- A15 Nb₃Au, neutral V_Nb defect, 32-atom cell, Au-rich: PET-OMat-S (machine-learned potential) E_f 2.05 eV
- ordered Hf₀.₅Zr₀.₅SSe (C2/m), 2D form, 5 layers: optB88-vdW me* 0.43 m_0
- InAu3Sn (Pmmn), (001) surface, 9.8 Å film: r2SCAN workfunction 4.42 eV
- elemental tin, (110) thin film, about 8 Å thick, with Bi for the outermost Sn: r2SCAN workfunction 4.04 eV
- KAlSeS (C2): PBEsol+D3(BJ) me* 0.28 m_0
- calcium difluoride (P4₂/mnm): PBEsol arithmetic mean of the Voigt and Reuss shear moduli 23.80 GPa, Young's modulus (Voigt–Reuss–Hill average) 64.06 GPa, C11 77.02 GPa, C12 66.12 GPa, C13 52.23 GPa, C33 139.6 GPa [experiment: CaF2 (Fm-3m): Young's modulus = 96 GPa; CaF2 (fluorite, Fm-3m): shear modulus = 44.4 GPa]
- Nb₂MoRu (Fm3̄m): rev-vdW-DF2 N(E) within ~0.4 eV of EF 0.551 states/eV per atom
- (100) NaBGeO₄ surface (I4̄), 7.2 Å film: LAK (remark: doubtful: it includes the strain energy of another functional's geometry) E_surf 0.99 J m-2
- Sb₂OSSe (C2/m): LDA me* 0.26 m_0
- KRuO3 (R-3m), (10-11) surface, 8.9 Å film: PBEsol workfunction 3.21 eV
- (100) HfSnSe₂Te₂ surface (C2/m), 6.2 Å film: WC workfunction 5.62 eV
- Pd6Zn2B (Fm-3m), (111) surface, 18.3 Å film: r²SCAN+D3(BJ)-ATM E_surf 1.59 J m-2
- (0001) Pt₇Pd₂ surface (P3̄1m), 6.8 Å film: MS-PBEl workfunction 5.76 eV
- KTiS2 (R3m), (11-20) surface, 3.5 Å film: r²SCAN+D3(BJ) (remark: doubtful: the cell's symmetry or starting geometry may have kept it from a lower structure) E_surf 0.43 J m-2
- (010) Hf₂N₂O surface (P2₁/m), 3.4 Å film: HSE06 average nearest-neighbour interatomic distance 1.960 angstrom, film thickness t from the outermost nuclear positions 2.362 angstrom, min. internuclear distance 1.934 angstrom
- Ir2Al3 (P-3m1), neutral Al-on-Ir antisite, 45-atom cell, Al-rich: SevenNet-0 (machine-learned potential) E_f -1.20 eV
- ordered Si₀.₇₅Ge₀.₂₅S (Cm): r²SCAN+D3(BJ)-ATM (remark: doubtful: the gap is so narrow that the bands may be inverted) orientationally averaged effective hole mass (harmonic average) 0.229 m_0
- Ti₃Ni₃PtBi₄ (Cm): HSE06 calculated bandgap 0.50 eV
- (101) Au₂In surface (I4/mcm), 13.6 Å film: HSE12s (remark: doubtful: it includes the strain energy of another functional's geometry) E_surf 0.72 J m-2
- Sr₄Te₃ (R3̄m): vdW-DF-cx calculated bandgap 0.00 eV
- (110) LaPtAs surface (I4₁md), 5.9 Å film: PET-OMat-S (machine-learned potential) E_surf 0.83 J m-2
- Ni7In3 (C2/m), (100) surface, 6.5 Å film: OFR2 (remark: doubtful: it includes the strain energy of another functional's geometry) E_surf 1.51 J m-2
- AsP₃ (R3m), neutral V_P defect (site 3 of 3), 64-atom cell, As-rich: SevenNet-0 (machine-learned potential) (remark: doubtful: it includes the strain energy of another functional's geometry) E_f 0.91 eV
- ordered Cd₀.₁₂₅Zn₀.₈₇₅Se₀.₁₂₅Te₀.₈₇₅ (P1), neutral Seᵢ defect, 32-atom cell: LC-ωPBE calculated widest band gap in the vicinity of the Fermi level 5.912 eV, calculated HOMO-LUMO energy gap ΔEHL 5.912 eV
- ordered PbS₀.₇₅Te₀.₂₅ (Amm2), neutral V_Pb defect (site 1 of 3), 32-atom cell, from the pure elements: PET-OMat-S (machine-learned potential) E_f 1.68 eV
- MgAg5Bi2Se8 (P1), close pair: HSE06 N(E) within ~0.4 eV of EF 0.324 states/eV per atom
- (101̄1) Fe₂Sb₃ surface (R3̄c), 5.2 Å film: HISS N(E) within ~0.2 eV of EF 0.243 states/eV per atom, spin polarization P close to the Fermi level 56.94 %, maximum local spin moment 3.057 μB
- NbSe2 (P63/mmc): BEEF-vdW N(E) within ~0.4 eV of EF 0.638 states/eV per atom
- (112̄0) SrLaZn₂Si₂ surface (P3̄m1), 4.2 Å film: r2SCAN E_surf 1.14 J m-2
- PtZn2Al (P63/mmc), Ge substituting for Al, 1 in 8: r2SCAN substitution energy 0.97 eV
- Mg₄Pd₂Sn₅ (P2/m), neutral Mgᵢ defect, 33-atom cell, from the pure elements: r2SCAN E_f 0.77 eV
- (110) Fe₂Co₃Pt₅ surface (P4/mmm), 7.6 Å film: r2SCAN E_surf 2.20 J m-2